First-principles data

According to PBE0-D3(BJ), gaseous [RhCl(PF3)2]2 has a shortest Rh-Cl distance (centre to ligand) of 2.374 Å, a longest Rh-Cl distance (centre to ligand) of 2.387 Å, a Rh-P distance (centre to ligand) of 2.128 Å, an intrinsic atomic orbital charge on the central Rh of -0.04 e, a Bader charge on the central Rh of 0.15 e and a distance between the two central atoms of 3.018 Å.